{"compound": "alpha-quartz SiO2", "space_group": "P3221", "system": "N on O's site next to interstitial Cu, charge +2, spin 1, about C1 symmetry, nucleus: O with 2 Si at 1.68 Å and 1 Cu at 1.91 Å, 3.75 Å from the atom with the most spin", "method": "r2SCAN on HSE06 geometries", "remark": "in a test radical the isotropic part was over 25% off the all-electron value", "¹⁷O Fermi contact term [MHz]": -8.65, "¹⁷O anisotropic HFCC A_aniso (A∥ = A_iso + 2A_aniso) [MHz]": -4.18}
{"compound": "HfSiO4", "space_group": "I41/amd", "system": "P on Si's site, charge 0, spin 1/2, about C2 symmetry, nucleus: O with 1 P at 1.60 Å and 2 Hf at 2.22 to 2.30 Å, 1.6 Å from the atom with the most spin, mean of 2 alike", "method": "PBEsol on HSE06 geometries", "remark": "this charge is never the stable one", "¹⁷O Fermi contact term [MHz]": -19.8, "¹⁷O anisotropic HFCC A_aniso (A∥ = A_iso + 2A_aniso) [MHz]": -4.09, "e²qQ/h for ¹⁷O [MHz]": -5.51, "∫(ρ↑ − ρ↓) dV over the atom's Voronoi cell [electrons]": 0.028}
{"compound": "rutile SnO2", "space_group": "P42/mnm", "system": "F on O's site next to a vacancy of Sn, charge -2, spin 1/2, about C1 symmetry, nucleus: O with 2 Sn at 2.07 to 2.10 Å, with the most spin", "method": "PBEsol on HSE06 geometries", "¹⁷O Fermi contact term [MHz]": -22.5, "¹⁷O anisotropic HFCC A_aniso (A∥ = A_iso + 2A_aniso) [MHz]": -95.3, "e²qQ/h for ¹⁷O [MHz]": -8.32, "∫(ρ↑ − ρ↓) dV over the atom's Voronoi cell [electrons]": 0.661}
{"compound": "rutile (titanium dioxide)", "system": "iron incorporated on the titanium sublattice, charge +2, spin 2, about Cs symmetry, nucleus: O with 3 Ti at 1.91 to 2.01 Å, 4.09 Å from the atom with the most spin, mean of 2 alike", "method": "DD-PBE0 on HSE06 geometries", "¹⁷O Fermi contact term [MHz]": -0.89, "¹⁷O anisotropic HFCC A_aniso (A∥ = A_iso + 2A_aniso) [MHz]": -1.15, "∫(ρ↑ − ρ↓) dV over the atom's Voronoi cell [electrons]": 0.024}
{"compound": "monoclinic hafnium oxide", "space_group": "P21/c", "system": "titanium incorporated on the hafnium sublattice, charge -2, spin 1, about C1 symmetry, nucleus: O with 2 Hf at 1.97 to 2.04 Å and 1 Ti at 2.14 Å, 2.14 Å from the atom with the most spin", "method": "r2SCAN on HSE06 geometries", "remark": "in a test radical the isotropic part was over 25% off the all-electron value", "¹⁷O Fermi contact term [MHz]": 0.68, "¹⁷O anisotropic HFCC A_aniso (A∥ = A_iso + 2A_aniso) [MHz]": -0.49}
{"compound": "ordered Hf0.5Zr0.5O2", "space_group": "Pc", "system": "nitrogen interstitial, polar orthorhombic phase, Hf and Zr in alternate (001) planes, charge -2, spin 1/2, about C1 symmetry, nucleus: O with 1 Zr at 2.05 Å and 2 Hf at 2.06 to 2.19 Å, 2.44 Å from the atom with the most spin", "method": "DD-PBE0 on HSE06 geometries", "remark": "this charge is never the stable one", "¹⁷O Fermi contact term [MHz]": -18.6, "¹⁷O anisotropic HFCC A_aniso (A∥ = A_iso + 2A_aniso) [MHz]": -7.15, "e²qQ/h for ¹⁷O [MHz]": 1.19, "∫(ρ↑ − ρ↓) dV over the atom's Voronoi cell [electrons]": 0.043}
{"compound": "bixbyite indium oxide", "space_group": "Ia-3", "system": "defect pair of silicon incorporated on the indium sublattice and interstitial oxygen, charge +2, spin 1/2, on the In site with 6 O at a mean 2.19 Å, about C1 symmetry, nucleus: O with 1 Si at 1.77 Å and 2 In at 2.21 to 2.25 Å, 2.36 Å from the atom with the most spin", "method": "PBEsol on HSE06 geometries", "¹⁷O Fermi contact term [MHz]": -10.6, "¹⁷O anisotropic HFCC A_aniso (A∥ = A_iso + 2A_aniso) [MHz]": -17.8, "∫(ρ↑ − ρ↓) dV over the atom's Voronoi cell [electrons]": 0.112}
{"compound": "monoclinic zirconia", "space_group": "P21/c", "system": "interstitial zirconium, charge +3, spin 1/2, about C1 symmetry, nucleus: O with 3 Zr at 2.01 to 2.10 Å, 4.0 Å from the atom with the most spin", "method": "PBEsol on HSE06 geometries", "¹⁷O Fermi contact term [MHz]": -0.37, "¹⁷O anisotropic HFCC A_aniso (A∥ = A_iso + 2A_aniso) [MHz]": -2.95, "e²qQ/h for ¹⁷O [MHz]": -0.90, "∫(ρ↑ − ρ↓) dV over the atom's Voronoi cell [electrons]": 0.021}
{"compound": "alpha-Al2O3", "space_group": "R-3c", "system": "vacancy of Al next to interstitial H, charge 0, spin 1, about C1 symmetry, nucleus: O with 3 Al at 1.80 to 1.88 Å, 2.8 Å from the atom with the most spin", "method": "DD-PBE0 on HSE06 geometries", "remark": "the ground state is unsure", "¹⁷O Fermi contact term [MHz]": -5.58, "¹⁷O anisotropic HFCC A_aniso (A∥ = A_iso + 2A_aniso) [MHz]": -2.81, "e²qQ/h for ¹⁷O [MHz]": -1.90, "∫(ρ↑ − ρ↓) dV over the atom's Voronoi cell [electrons]": 0.037}
{"compound": "InGaZnO4", "space_group": "P2/m", "system": "interstitial N, Ga and Zn ordered in rows, charge +1, spin 1, about Cs symmetry, nucleus: O with 2 Ga at 1.87 to 2.06 Å and 2 Zn at 1.98 to 1.99 Å, 3.57 Å from the atom with the most spin", "method": "HSE06 hybrid DFT", "remark": "this charge is never the stable one", "¹⁷O Fermi contact term [MHz]": -3.27, "¹⁷O anisotropic HFCC A_aniso (A∥ = A_iso + 2A_aniso) [MHz]": -1.26, "e²qQ/h for ¹⁷O [MHz]": -2.56, "quadrupolar asymmetry parameter ηQ": 0.51, "∫(ρ↑ − ρ↓) dV over the atom's Voronoi cell [electrons]": 0.015, "integrated s spin density inside the atomic PAW sphere [electrons]": 0.001}
{"compound": "alpha-quartz GeO2", "space_group": "P3121", "system": "vacancy of Ge, charge -3, spin 1/2, about C1 symmetry, nucleus: O with 1 Ge at 1.77 Å, with the most spin", "method": "r2SCAN on HSE06 geometries", "remark": "this charge is never the stable one; in a test radical the isotropic part was over 25% off the all-electron value", "¹⁷O Fermi contact term [MHz]": -90.9, "¹⁷O anisotropic HFCC A_aniso (A∥ = A_iso + 2A_aniso) [MHz]": -136}
{"compound": "wurtzite zinc oxide", "space_group": "P63mc", "system": "defect pair of copper incorporated on the zinc sublattice and a vacancy on the zinc sublattice, charge +1, spin 2, about C1 symmetry, nucleus: O with 1 Cu at 1.90 Å and 3 Zn at 2.01 to 2.03 Å, 1.9 Å from the atom with the most spin, mean of 2 alike", "method": "r2SCAN on HSE06 geometries", "remark": "the ground state is unsure; sensitive to the k-mesh; in a test radical the isotropic part was over 25% off the all-electron value", "¹⁷O Fermi contact term [MHz]": -13.8, "¹⁷O anisotropic HFCC A_aniso (A∥ = A_iso + 2A_aniso) [MHz]": -7.86}
{"compound": "β-Ga2O3", "space_group": "C2/m", "system": "interstitial O next to interstitial O, charge +1, spin 1/2, about C1 symmetry, nucleus: O with 1 O at 1.43 Å and 2 Ga at 1.89 to 1.94 Å, 2.46 Å from the atom with the most spin", "method": "PBEsol on HSE06 geometries", "remark": "this charge is never the stable one", "¹⁷O Fermi contact term [MHz]": -2.36, "¹⁷O anisotropic HFCC A_aniso (A∥ = A_iso + 2A_aniso) [MHz]": -7.58, "e²qQ/h for ¹⁷O [MHz]": -14.7, "∫(ρ↑ − ρ↓) dV over the atom's Voronoi cell [electrons]": 0.039}
{"compound": "A-lanthanum oxide", "system": "defect pair of nitrogen incorporated on the oxygen sublattice and a vacancy on the lanthanum sublattice, charge +1, spin 1/2, on the O site with 4 La at a mean 2.39 Å, about C1 symmetry, nucleus: O with 1 N at 1.37 Å and 3 La at 2.55 to 2.58 Å, 1.37 Å from the atom with the most spin", "method": "r2SCAN on HSE06 geometries", "remark": "in a test radical the isotropic part was over 25% off the all-electron value", "¹⁷O Fermi contact term [MHz]": -23.1, "¹⁷O anisotropic HFCC A_aniso (A∥ = A_iso + 2A_aniso) [MHz]": -24.8}
{"compound": "beta-silicon nitride", "space_group": "P63/m", "system": "oxygen interstitial, charge -1, spin 1/2, about Cs symmetry, nucleus: O with 1 Si at 1.76 Å, part of the defect and with the most spin", "method": "r2SCAN on HSE06 geometries", "remark": "this charge is never the stable one; in a test radical the isotropic part was over 25% off the all-electron value", "¹⁷O Fermi contact term [MHz]": -90.0, "¹⁷O anisotropic HFCC A_aniso (A∥ = A_iso + 2A_aniso) [MHz]": -118}
{"compound": "disilicon dinitride oxide", "space_group": "Cmc21", "system": "defect pair of aluminum incorporated on the silicon sublattice and the hydrogen interstitial, charge +1, spin 1/2, about C1 symmetry, nucleus: O with 2 Si at 1.60 to 1.64 Å, 2.64 Å from the atom with the most spin", "method": "r2SCAN on HSE06 geometries", "remark": "in a test radical the isotropic part was over 25% off the all-electron value", "¹⁷O Fermi contact term [MHz]": -10.3, "¹⁷O anisotropic HFCC A_aniso (A∥ = A_iso + 2A_aniso) [MHz]": -6.13}